Calculated properties

According to r²SCAN shifted to the HSE06 gap, orthorhombic LiBH₄ (#40) has an optical absorption edge at 1 μm⁻¹ (direct transitions only) of 7.58 eV, a calculated E_onset − E_g of 0.83 eV, an optical absorption edge at 10 μm⁻¹ (direct transitions only) of 8.02 eV, a direct-transition absorption coefficient α(589 nm) of 0.00 per μm and an ideal solar cell efficiency η (thickness L = 0.5 μm, direct absorption) of 0.0 %.
At the r²SCAN+rVV10 shifted to the HSE06 gap level, C22H24Cd2N10O12S2 (P-1) shows an optical absorption edge at 1 μm⁻¹ (direct transitions only) of 4.78 eV, a calculated E_onset − E_g of 0.26 eV, an optical absorption edge at 10 μm⁻¹ (direct transitions only) of 5.38 eV, a direct-transition absorption coefficient α(589 nm) of 0.00 per μm and an ideal solar cell efficiency η (thickness L = 0.5 μm, direct absorption) of 0.0 %.
According to r²SCAN+rVV10 shifted to the HSE06 gap, tetragonal Cs₂ScI₅ (#107) has an optical absorption edge at 1 μm⁻¹ (direct transitions only) of 3.80 eV, a calculated E_onset − E_g of 0.13 eV, an optical absorption edge at 10 μm⁻¹ (direct transitions only) of 3.90 eV, a direct-transition absorption coefficient α(589 nm) of 0.00 per μm and an ideal solar cell efficiency η (thickness L = 0.5 μm, direct absorption) of 0.4 %.
At the r²SCAN shifted to the HSE06 gap level, monoclinic Ba₂PbWO₆ (#12) shows an optical absorption edge at 1 μm⁻¹ (direct transitions only) of 3.05 eV, a calculated E_onset − E_g of 0.11 eV, an optical absorption edge at 10 μm⁻¹ (direct transitions only) of 3.55 eV, a direct-transition absorption coefficient α(589 nm) of 0.00 per μm and an ideal solar cell efficiency η (thickness L = 0.5 μm, direct absorption) of 3.9 %.